DFT results

## rubidium sodium thallium iodide RbNaTl2I4 (space group P2/m)
r2SCAN+rVV10 results
electron effective mass m*: 0.46 mₑ

## neptunium americium oxide NpAmO3 (space group Pnma)
r2SCAN+U results
absolute difference between majority- and minority-spin VBM energies: 3.57 eV
energy of the other spin channel's band edge above the conduction band minimum: 1.06 eV

## dysprosium rhodium germanide DyRhGe2 (space group Immm)
r²SCAN results
shear modulus: 54.3 GPa
Young's modulus of elasticity: 142 GPa
Poisson ratio: 0.31
ρ: 9.12 g/cm³
K: 124 GPa
universal anisotropy index (5G_V/G_R + K_V/K_R − 6): 0.50

## VCoNiRh (space group Pmmm)
r²SCAN results
mean atoms-in-molecules (AIM) charge on V: 1.18 e
mean atoms-in-molecules (AIM) charge on Co: -0.09 e
mean atoms-in-molecules (AIM) charge on Ni: -0.31 e
mean atoms-in-molecules (AIM) charge on Rh: -0.78 e